Calculated properties

The reaction GeCl2(g) + Cl* → GeCl3* (insertion in a surface bond) at a surface Ge atom on Cl/Ge(111) (cell cross-section 1.25 nm² parallel to the surface) was studied in transition-state theory on HSE06-D3(BJ)//r2SCAN+rVV10 (remark: not checked against measurements), where its log₁₀ of the rate of crossing the barrier from the gas, per free site, in s⁻¹, at p = 1 Torr and T = 300 °C equals -5.1, its log₁₀ of the rate of crossing the barrier from the gas, per free site, in s⁻¹, at p = 1 Torr and T = 400 °C equals -4.2, its log₁₀ of the rate of crossing the barrier from the gas, per free site, in s⁻¹, at p = 1 Torr and T = 500 °C equals -3.6, its common logarithm of the rate constant in s⁻¹ for the adsorbed reactant to cross the barrier at 300 °C equals 2.7, its common logarithm of the rate constant in s⁻¹ for the adsorbed reactant to cross the barrier at 400 °C equals 4.0 and its common logarithm of the rate constant in s⁻¹ for the adsorbed reactant to cross the barrier at 500 °C equals 4.9. Within transition-state theory on RPBE//r2SCAN+rVV10, the reaction O-GaEt(OH)* + H2O → O-Ga(OH)2* + C2H6 (co-reactant's ligand exchange; following O-H* + GaEt3 → O-GaEt2* + C2H6 and then O-GaEt2* + H2O → O-GaEt(OH)* + C2H6; the grafted Ga is bonded to one O and one OH of the surface) on α-cristobalite SiO2(101) with 4.9 single silanols per nm² (1.63 nm² cell) (remark: r2SCAN+rVV10 missed its lab check on barriers; a higher saddle may lie on the way) is found to have a base-10 logarithm of the forward reaction rate (s⁻¹ per vacant site) for the gaseous reactant at 1 Torr and 200 °C of -11.7, a base-10 logarithm of the forward reaction rate (s⁻¹ per vacant site) for the gaseous reactant at 1 Torr and 300 °C of -9.2, a base-10 logarithm of the forward reaction rate (s⁻¹ per vacant site) for the gaseous reactant at 1 Torr and 400 °C of -7.5, a lg(k/s⁻¹) for passage over the barrier from the adsorbed state at 100 °C of -12.2, a lg(k/s⁻¹) for passage over the barrier from the adsorbed state at 200 °C of -6.7 and a lg(k/s⁻¹) for passage over the barrier from the adsorbed state at 300 °C of -3.1.